Computed values

crystal & case & method & remark & 0 K thermochemical limit for the reaction [eV] \\
\hline
gas-phase electron-impact dissociative ionization e + WOBr → WBr⁺ + O + 2e & - & CCSD(T)//ωB97X-D3(BJ) & not checked against measurements; some of this molecule's thresholds have a large triples correction & 15.39 \\
the gas-phase dissociative ionization e⁻ + PH2(SH) → PH2 + SH⁺ + 2 e⁻ & - & r2SCAN-D4//ωB97X-D3(BJ) & not checked against measurements & 13.07 \\
gas-phase ion-pair formation e⁻ + Sn(dmamp)2 → Sn(dmamp)⁺ + dmamp⁻ + e⁻ & dmamp: 1-dimethylamino-2-methyl-2-propoxo & r2SCAN-D4//ωB97X-D3(BJ) & not checked against measurements & 7.35 \\
dipolar dissociation (DD) channel e⁻ + WO2(OH)2 → O⁻ + [WO(OH)2]⁺ + e⁻ (gas phase) & - & ωB97M-V//ωB97X-D3(BJ) & not checked against measurements & 13.30 \\